rhombohedral BiFeO3 in R3c, -0.5% uniaxial strain along [0001] / DFT (r2SCAN) / lowest zone-centre optic mode frequency (negative when imaginary): 81.87 cm^-1
tetragonal KZn4P2As in P4/mmm, tetragonal / hybrid DFT (HSE06) / lowest zone-centre optic mode frequency (negative when imaginary): 52.66 cm^-1
Zr<sub>2</sub>Nb<sub>2</sub>CoIrSi<sub>4</sub> in C222 / DFT (r2SCAN) / lowest zone-centre optic mode frequency (negative when imaginary): 59.35 cm^-1
YBS3 in C2/m, +2.25% biaxial strain in the (001) plane / DFT-PBEsol / lowest zone-centre optic mode frequency (negative when imaginary): 107.2 cm^-1
Cd<sub>8</sub>Se<sub>5</sub>Te<sub>3</sub> in P3m1 / DFT-PBEsol / lowest zone-centre optic mode frequency (negative when imaginary): 15.04 cm^-1 / directionally averaged lattice thermal conductivity κ<sub>L</sub> at 300 K: 3.191 W m⁻¹ K⁻¹ / lattice thermal conductivity perpendicular to the c axis at 300 K: 3.320 W m⁻¹ K⁻¹ / κ<sub>ph</sub> ∥ c at 300 K: 2.933 W m⁻¹ K⁻¹ / directionally averaged lattice thermal conductivity at 300 K without isotope scattering: 3.228 W m⁻¹ K⁻¹
GaAl<sub>2</sub>P<sub>3</sub> in P6<sub>3</sub>mc / DFT-PBEsol / lowest zone-centre optic mode frequency (negative when imaginary): 49.59 cm^-1 / directionally averaged lattice thermal conductivity κ<sub>L</sub> at 300 K: 44.85 W m⁻¹ K⁻¹ / lattice thermal conductivity perpendicular to the c axis at 300 K: 51.41 W m⁻¹ K⁻¹ / κ<sub>ph</sub> ∥ c at 300 K: 31.72 W m⁻¹ K⁻¹ / directionally averaged lattice thermal conductivity at 300 K without isotope scattering: 45.87 W m⁻¹ K⁻¹
Ca2Al2Se5 in P-3m1 / DFT (LDA) / lowest zone-centre optic mode frequency (negative when imaginary): 37.26 cm^-1
MgIn<sub>2</sub>SnO<sub>6</sub> in R3, ε_[1-100] = +0.5%, uniaxial / DFT (r2SCAN) / lowest zone-centre optic mode frequency (negative when imaginary): 138.9 cm^-1 / average ε<sub>∞</sub>: 4.023 / directionally averaged long-wavelength refractive index: 2.006
AgInSn in P4<sub>2</sub>/mmc / DFT-PBEsol / lowest zone-centre optic mode frequency (negative when imaginary): 46.86 cm^-1 / phonon resistivity ρ<sub>ph</sub> perpendicular to c at T = 300 K: 11.50 micro-ohm cm / ρ<sub>ph</sub>(300 K) along c: 12.88 micro-ohm cm / e-ph coupling constant: 0.581 / electron mean free path (EMFP) at 300 K: 9.143 nm
MgY<sub>3</sub>N in Pm-3m, under biaxial strain of -3% in the (001) plane / DFT (r2SCAN) / lowest zone-centre optic mode frequency (negative when imaginary): 116.6 cm^-1
SnGe4C in I-4m2, at 3 GPa / DFT (LDA) / lowest zone-centre optic mode frequency (negative when imaginary): 53.07 cm^-1
Ba<sub>3</sub>In<sub>2</sub>O<sub>6</sub> in I4/mmm, sheared by +4.5% between the [110] and [001] axes / DFT-PBEsol / lowest zone-centre optic mode frequency (negative when imaginary): 55.67 cm^-1
Ba<sub>2</sub>AlTaO<sub>6</sub> in Fm-3m / DFT-PBEsol / lowest zone-centre optic mode frequency (negative when imaginary): 135.1 cm^-1
D03 Fe<sub>3</sub>Ge, under biaxial strain of +3% in the (110) plane / hybrid DFT (HSE06) (remark: doubtful: the cells may be in different spin or electronic states, so their differences needn't come from the stated change) / lowest zone-centre optic mode frequency (negative when imaginary): 152.5 cm^-1
Ti<sub>3</sub>InN in Pm-3m, under biaxial strain of +1% in the (001) plane / PET-OMat-S (machine-learned potential) / lowest zone-centre optic mode frequency (negative when imaginary): 154.5 cm^-1
Ca<sub>2</sub>HfZrSb<sub>4</sub> in P2/m / DFT-PBEsol / lowest zone-centre optic mode frequency (negative when imaginary): 52.93 cm^-1
α-SnSe in Pnma, +1.6% uniaxial strain along [100] / r²SCAN+rVV10 / lowest zone-centre optic mode frequency (negative when imaginary): 30.14 cm^-1
CdMgSe<sub>2</sub> in P4/mmm, with the lattice vectors of CdMgS<sub>2</sub> / SevenNet-l3i5 (machine-learned potential) / lowest zone-centre optic mode frequency (negative when imaginary): 35.10 cm^-1
TaPd in P4/nmm / DFT-PBEsol / lowest zone-centre optic mode frequency (negative when imaginary): 133.6 cm^-1
Mg<sub>3</sub>Cd<sub>3</sub>Se<sub>5</sub>Te in P3m1, -2.4% [0001] uniaxial strain, lateral dimensions fixed / DFT-PBEsol / lowest zone-centre optic mode frequency (negative when imaginary): 19.82 cm^-1
CdBeSSe in Pmn2<sub>1</sub>, under biaxial strain of +2.4% in the (001) plane / DFT (r2SCAN) / lowest zone-centre optic mode frequency (negative when imaginary): 49.57 cm^-1 / average ε<sub>∞</sub>: 5.626 / directionally averaged long-wavelength refractive index: 2.372
Cs<sub>6</sub>Te<sub>2</sub>SeS in P3 / DFT (r2SCAN) / lowest zone-centre optic mode frequency (negative when imaginary): 39.80 cm^-1
Sr2SnO4 in Cmce / rigid-ion Morse (force field) / lowest zone-centre optic mode frequency (negative when imaginary): -69.62 cm^-1
Y<sub>2</sub>ScGaN<sub>4</sub> in Pmmm / PET-MAD-S 1.6 (machine-learned potential) / lowest zone-centre optic mode frequency (negative when imaginary): -177.6 cm^-1
MgHg2ZnS4 in I-42m / PET-OMAD-S (machine-learned potential) / lowest zone-centre optic mode frequency (negative when imaginary): 33.33 cm^-1
BaZnOS in P63mc / r²SCAN+D3(BJ) / lowest zone-centre optic mode frequency (negative when imaginary): 52.36 cm^-1 / average ε<sub>∞</sub>: 4.596 / directionally averaged long-wavelength refractive index: 2.144 / optical anisotropy Δn (n<sub>e</sub> − n<sub>o</sub>): -0.200
RbTlS2 in P-6m2 / DFT-PBEsol / lowest zone-centre optic mode frequency (negative when imaginary): 64.87 cm^-1 / average ε<sub>∞</sub>: 5.006 / directionally averaged long-wavelength refractive index: 2.237
Lu<sub>4</sub>Au<sub>3</sub>Li in P4/mmm, with the lattice vectors of Y<sub>4</sub>Au<sub>3</sub>Li / PET-OMat-S (machine-learned potential) / lowest zone-centre optic mode frequency (negative when imaginary): 24.23 cm^-1
CoAuIn<sub>4</sub> in P4/mmm / DFT-PBEsol / lowest zone-centre optic mode frequency (negative when imaginary): 78.28 cm^-1
Ir<sub>2</sub>AlSi in Fm-3m / DFT-PBEsol / lowest zone-centre optic mode frequency (negative when imaginary): 119.2 cm^-1
ScAgCd<sub>2</sub> in Fm-3m, under biaxial strain of -0.8% in the (111) plane / DFT-PBEsol / lowest zone-centre optic mode frequency (negative when imaginary): 108.7 cm^-1
CuPN<sub>2</sub> in I-42d, ε_[001] = +2.4%, uniaxial / DFT (r2SCAN) / lowest zone-centre optic mode frequency (negative when imaginary): 116.9 cm^-1 / κ<sub>ph</sub> ∥ c at 300 K: 17.56 W m⁻¹ K⁻¹